{"compound": "La2CuMnO6", "space_group": "C2/m", "method": "r2SCAN+U", "ΔH_f [eV per atom]": -2.71}
{"compound": "MgAg₇In₂Sn₂", "space_group": "I4/mmm, no. 139", "method": "r2SCAN meta-GGA", "ΔH_f [eV per atom]": 0.05}
{"compound": "K₂GeTe₄", "space_group": "P2₁/c, no. 14", "method": "r2SCAN+rVV10", "ΔH_f [eV per atom]": -0.65}
{"compound": "C₁₅H₂₃AlSi", "space_group": "P-1, no. 2", "method": "r2SCAN+rVV10", "ΔH_f [eV per atom]": -0.09}